The 48 In atoms in amorphous multicomponent oxide with In, Ga and Zn cations in a mole ratio of 4:1:1 (quenched, defect-free, sample ID 1) was studied in HSE06 on r²SCAN geometries (remark: such values missed their lab check, which had only other elements; a learned potential made the glass), where its mean size of the quadrupole coupling C_Q of ¹¹⁵In (over all) equals 205 MHz, its mean size of the quadrupole coupling C_Q of ¹¹⁵In (over the 3 bonded to 4 O) equals 209 MHz, its mean size of the quadrupole coupling C_Q of ¹¹⁵In (over the 24 bonded to 5 O) equals 210 MHz and its mean size of the quadrupole coupling C_Q of ¹¹⁵In (over the 21 bonded to 6 O) equals 200 MHz. Within r²SCAN, the 12 In atoms in amorphous multicomponent oxide with In, Ga and Zn cations in a mole ratio of 1:1:4 (quenched, defect-free, sample ID 1) (remark: such values missed their lab check, which had only other elements; a learned potential made the glass) is found to have a mean size of the quadrupole coupling C_Q of ¹¹⁵In (over all) of 195 MHz and a mean size of the quadrupole coupling C_Q of ¹¹⁵In (over the 9 bonded to 5 O) of 202 MHz. The 40 In atoms in amorphous multicomponent oxide with In, Ga and Zn cations in a mole ratio of 5:1:3 (quenched, defect-free, sample ID 2) was studied in LAK on r²SCAN geometries (remark: such values missed their lab check, which had only other elements; a learned potential made the glass), where its mean size of the quadrupole coupling C_Q of ¹¹⁵In (over all) equals 194 MHz, its mean size of the quadrupole coupling C_Q of ¹¹⁵In (over the 16 bonded to 5 O) equals 214 MHz and its mean size of the quadrupole coupling C_Q of ¹¹⁵In (over the 23 bonded to 6 O) equals 178 MHz. Within HSE06 on r²SCAN geometries, the 36 In atoms in non-crystalline In-Ga oxide of metal composition In:Ga = 1:1 (quenched, defect-free, sample ID 2) (remark: such values missed their lab check, which had only other elements; a learned potential made the glass) is found to have a mean size of the quadrupole coupling C_Q of ¹¹⁵In (over all) of 230 MHz, a mean size of the quadrupole coupling C_Q of ¹¹⁵In (over the 13 bonded to 5 O) of 231 MHz and a mean size of the quadrupole coupling C_Q of ¹¹⁵In (over the 23 bonded to 6 O) of 230 MHz.